Computed values

[r2SCAN] trigonal La2O2(CN2) (P-3m1): mean phonon frequency (La) = 142 cm-1, mean phonon frequency (C) = 840 cm-1, mean phonon frequency (O) = 364 cm-1, mean phonon frequency (N) = 532 cm-1
[r2SCAN] monoclinic ScOF (P21/c): mean phonon frequency (Sc) = 291 cm-1, mean phonon frequency (O) = 441 cm-1, mean phonon frequency (F) = 273 cm-1
[r2SCAN+U] orthorhombic BaFe3(PO4)3 (Imma): mean phonon frequency (Ba) = 103 cm-1, mean phonon frequency (Fe) = 215 cm-1, mean phonon frequency (P) = 636 cm-1, mean phonon frequency (O) = 505 cm-1
[r2SCAN+U] MgW2O6 (Pmn21): mean phonon frequency (Mg) = 278 cm-1, mean phonon frequency (W) = 187 cm-1, mean phonon frequency (O) = 445 cm-1
[r2SCAN] CaBe2Ge2-type YIr2Si2: mean phonon frequency (Y) = 132 cm-1, mean phonon frequency (Ir) = 130 cm-1, mean phonon frequency (Si) = 328 cm-1
[r2SCAN] monoclinic BaCaCuO3 (C2/m): mean phonon frequency (Ba) = 114 cm-1, mean phonon frequency (Ca) = 209 cm-1, mean phonon frequency (Cu) = 221 cm-1, mean phonon frequency (O) = 344 cm-1
[r2SCAN+rVV10] triclinic C14H14CoN2O8 (P-1): mean phonon frequency (N) = 852 cm-1, mean phonon frequency (H) = 1675 cm-1, mean phonon frequency (Co) = 205 cm-1, mean phonon frequency (C) = 875 cm-1, mean phonon frequency (O) = 463 cm-1
[r2SCAN] tetragonal TaO(AsO4) (P4/n): mean phonon frequency (Ta) = 184 cm-1, mean phonon frequency (As) = 344 cm-1, mean phonon frequency (O) = 477 cm-1
[r2SCAN+rVV10] HfTiS4 (P2/m): mean phonon frequency (Hf) = 109 cm-1, mean phonon frequency (Ti) = 189 cm-1, mean phonon frequency (S) = 258 cm-1
[r2SCAN] cubic Y6Al2O (Fm-3m): mean phonon frequency (Y) = 118 cm-1, mean phonon frequency (Al) = 186 cm-1, mean phonon frequency (O) = 323 cm-1
[r2SCAN+U] monoclinic InAlCrF6 (C2): mean phonon frequency (In) = 55 cm-1, mean phonon frequency (Al) = 446 cm-1, mean phonon frequency (Cr) = 224 cm-1, mean phonon frequency (F) = 299 cm-1
[r2SCAN+U] cubic MnGa2O4 (Fd-3m): mean phonon frequency (Mn) = 214 cm-1, mean phonon frequency (Ga) = 234 cm-1, mean phonon frequency (O) = 463 cm-1